{"formula": "β-dicobalt chloride trihydroxide", "xc": "r²SCAN", "density [g/cm³]": 3.51, "energy above competing phases [meV/atom]": -8, "cohesive energy [eV/atom]": 4.03}
{"formula": "Pb2ZrTiO6", "sg": "I4mm", "xc": "r2SCAN+rVV10", "volume [Å³ per atom]": 13.4}
{"formula": "orthorhombic CuEuLuTe3", "sg": "Cmcm", "xc": "r2SCAN+rVV10", "formation energy [eV per atom]": -1.33}
{"formula": "orthorhombic BiMn2Na5P2", "sg": "Cmcm", "xc": "r2SCAN+rVV10", "calculated band gap [eV]": 0.35}